Simulation summary

According to r²SCAN, Hf₂BN (Cmcm, orthorhombic) has an elongation of the equilibrium crystal shape of 1.01, a degree of flatness of the equilibrium particle shape of 1.18, a relative area of the most exposed facet family in the Wulff construction of 53 %, a Wulff-averaged surface energy of 2.044 J/m², a ΔE_f (5 nm particle) of -1.128 eV atom⁻¹ and a particle sphericity from the Wulff construction of 0.87.

According to r2SCAN+rVV10, Ba₂GeAs₂ (P2₁/c, monoclinic) has an elongation of the equilibrium crystal shape of 1.02, a degree of flatness of the equilibrium particle shape of 1.08, a relative area of the most exposed facet family in the Wulff construction of 21 %, a Wulff-averaged surface energy of 0.65 J/m², a ΔE_f (5 nm particle) of -0.951 eV atom⁻¹ and a particle sphericity from the Wulff construction of 0.94.

According to r2SCAN+rVV10, Sc₃BiO (Pm3̄m, cubic) has an elongation of the equilibrium crystal shape of 1, a degree of flatness of the equilibrium particle shape of 1, a relative area of the most exposed facet family in the Wulff construction of 36 %, a Wulff-averaged surface energy of 0.83 J/m², a ΔE_f (5 nm particle) of -1.360 eV atom⁻¹ and a particle sphericity from the Wulff construction of 0.96.

According to r²SCAN, Mg₃Au (P6₃cm, hexagonal) has an elongation of the equilibrium crystal shape of 1.06, a degree of flatness of the equilibrium particle shape of 1, a Wulff-averaged surface energy of 0.99 J/m², a ΔE_f (5 nm particle) of -0.288 eV atom⁻¹ and a particle sphericity from the Wulff construction of 0.98.

At the r²SCAN level, Hf₆C₅O (C2/m, monoclinic) shows an elongation of the equilibrium crystal shape of 1, a degree of flatness of the equilibrium particle shape of 1.001, a Wulff-averaged surface energy of 1.80 J/m², a ΔE_f (5 nm particle) of -1.214 eV atom⁻¹ and a particle sphericity from the Wulff construction of 0.81.

At the r²SCAN level, Ca₃Ag₃SiP₂ (P6̄2m, hexagonal) shows an elongation of the equilibrium crystal shape of 1, a degree of flatness of the equilibrium particle shape of 1.02, a relative area of the most exposed facet family in the Wulff construction of 28 %, a Wulff-averaged surface energy of 0.984 J/m², a ΔE_f (5 nm particle) of -0.590 eV atom⁻¹ and a particle sphericity from the Wulff construction of 0.97.

According to r²SCAN, wolframite InNbO₄ has an elongation of the equilibrium crystal shape of 1.3, a degree of flatness of the equilibrium particle shape of 1.16, a relative area of the most exposed facet family in the Wulff construction of 36 %, a Wulff-averaged surface energy of 1.08 J/m², a ΔE_f (5 nm particle) of -2.410 eV atom⁻¹ and a particle sphericity from the Wulff construction of 0.907.

According to r²SCAN, VCr₃Ga₂C₂ (P3m1, trigonal) has an elongation of the equilibrium crystal shape of 1.38, a degree of flatness of the equilibrium particle shape of 1, a relative area of the most exposed facet family in the Wulff construction of 40 %, a Wulff-averaged surface energy of 2.02 J/m², a ΔE_f (5 nm particle) of -0.026 eV atom⁻¹ and a particle sphericity from the Wulff construction of 0.93.

At the r2SCAN+rVV10 level, In₂SbTe (P4/mmm, tetragonal) shows an elongation of the equilibrium crystal shape of 1.02, a degree of flatness of the equilibrium particle shape of 1, a Wulff-averaged surface energy of 0.45 J/m², a ΔE_f (5 nm particle) of -0.142 eV atom⁻¹, a particle sphericity from the Wulff construction of 0.87 and an area fraction of {001} facets in the Wulff shape of 24.7 %.

At the r²SCAN level, Zr₈O₃N (C2/m, monoclinic) shows an elongation of the equilibrium crystal shape of 1.11, a degree of flatness of the equilibrium particle shape of 1.01, a Wulff-averaged surface energy of 1.76 J/m², a ΔE_f (5 nm particle) of -1.547 eV atom⁻¹ and a particle sphericity from the Wulff construction of 0.92.

At the r²SCAN level, Sc6SeO12 (R-3) shows an elongation of the equilibrium crystal shape of 1, a degree of flatness of the equilibrium particle shape of 1.11, a relative area of the most exposed facet family in the Wulff construction of 65 %, a Wulff-averaged surface energy of 1.08 J/m², a ΔE_f (5 nm particle) of -3.096 eV atom⁻¹ and a particle sphericity from the Wulff construction of 0.86.

According to r2SCAN+rVV10, Ga₄Al₂O₉ (P3̄c1, trigonal) has an elongation of the equilibrium crystal shape of 1, a degree of flatness of the equilibrium particle shape of 1.26, a Wulff-averaged surface energy of 1.84 J/m², a ΔE_f (5 nm particle) of -2.408 eV atom⁻¹ and a particle sphericity from the Wulff construction of 0.939.

According to r2SCAN+rVV10, La₂MgSb₄ (P4̄m2, tetragonal) (remark: with most of the surface rearranged) has an elongation of the equilibrium crystal shape of 1.11, a degree of flatness of the equilibrium particle shape of 1, a relative area of the most exposed facet family in the Wulff construction of 23 %, a Wulff-averaged surface energy of 0.86 J/m², a ΔE_f (5 nm particle) of -0.786 eV atom⁻¹ and a particle sphericity from the Wulff construction of 0.97.

At the r²SCAN level, MnNiAl₂ (P4/mmm, tetragonal) shows an elongation of the equilibrium crystal shape of 1, a degree of flatness of the equilibrium particle shape of 1, a Wulff-averaged surface energy of 1.70 J/m², a ΔE_f (5 nm particle) of -0.314 eV atom⁻¹ and a particle sphericity from the Wulff construction of 0.92.

At the r²SCAN level, CeHf₃O₈ (P1̄, triclinic) shows an elongation of the equilibrium crystal shape of 1.08, a degree of flatness of the equilibrium particle shape of 1.052, a relative area of the most exposed facet family in the Wulff construction of 26 %, a Wulff-averaged surface energy of 1.13 J/m², a ΔE_f (5 nm particle) of -3.602 eV atom⁻¹ and a particle sphericity from the Wulff construction of 0.89.

According to r2SCAN+rVV10, Ca₃Ag₂Zn₂P₄ (P3̄m1, trigonal) has an elongation of the equilibrium crystal shape of 1, a degree of flatness of the equilibrium particle shape of 1.08, a relative area of the most exposed facet family in the Wulff construction of 28 %, a Wulff-averaged surface energy of 0.861 J/m², a ΔE_f (5 nm particle) of -0.679 eV atom⁻¹ and a particle sphericity from the Wulff construction of 0.93.

At the r2SCAN+rVV10 level, HgGeTe (P3m1) shows an elongation of the equilibrium crystal shape of 1, a degree of flatness of the equilibrium particle shape of 1.07, a Wulff-averaged surface energy of 0.383 J/m², a ΔE_f (5 nm particle) of 0.103 eV atom⁻¹ and a particle sphericity from the Wulff construction of 0.97.

At the r2SCAN+rVV10 level, YAgIn₂ (I4/mmm, tetragonal) shows an elongation of the equilibrium crystal shape of 1, a degree of flatness of the equilibrium particle shape of 1.07, a relative area of the most exposed facet family in the Wulff construction of 37 %, a Wulff-averaged surface energy of 1.191 J/m², a ΔE_f (5 nm particle) of -0.270 eV atom⁻¹ and a particle sphericity from the Wulff construction of 0.97.

At the r²SCAN level, Li₇TaO₆ (R3, rhombohedral) (remark: with most of the surface rearranged) shows an elongation of the equilibrium crystal shape of 1.

At the r²SCAN level, Sc₄CS₂ (Cmmm, orthorhombic) shows an elongation of the equilibrium crystal shape of 1.18, a degree of flatness of the equilibrium particle shape of 1.017, a relative area of the most exposed facet family in the Wulff construction of 67 %, a Wulff-averaged surface energy of 0.89 J/m², a ΔE_f (5 nm particle) of -1.336 eV atom⁻¹ and a particle sphericity from the Wulff construction of 0.83.

According to r2SCAN+rVV10, SrIr (Cmcm, orthorhombic) has an elongation of the equilibrium crystal shape of 1.46, a degree of flatness of the equilibrium particle shape of 1.491, a relative area of the most exposed facet family in the Wulff construction of 40 %, a Wulff-averaged surface energy of 1.00 J/m², a ΔE_f (5 nm particle) of -0.032 eV atom⁻¹ and a particle sphericity from the Wulff construction of 0.86.

At the r²SCAN level, Hf₆NiAl₂ (P6̄2m, hexagonal) shows an elongation of the equilibrium crystal shape of 1, a degree of flatness of the equilibrium particle shape of 1, a relative area of the most exposed facet family in the Wulff construction of 45 %, a Wulff-averaged surface energy of 2.05 J/m², a ΔE_f (5 nm particle) of -0.057 eV atom⁻¹ and a particle sphericity from the Wulff construction of 0.96.

According to r²SCAN, ScTi₉N₉ (P1̄, triclinic) has an elongation of the equilibrium crystal shape of 1.01, a degree of flatness of the equilibrium particle shape of 1.008, a relative area of the most exposed facet family in the Wulff construction of 34 %, a Wulff-averaged surface energy of 1.56 J/m², a ΔE_f (5 nm particle) of -1.752 eV atom⁻¹ and a particle sphericity from the Wulff construction of 0.81.

According to r²SCAN, L21 Ni₂VGa has an elongation of the equilibrium crystal shape of 1, a degree of flatness of the equilibrium particle shape of 1, a Wulff-averaged surface energy of 2.074 J/m², a ΔE_f (5 nm particle) of -0.111 eV atom⁻¹ and a particle sphericity from the Wulff construction of 0.95.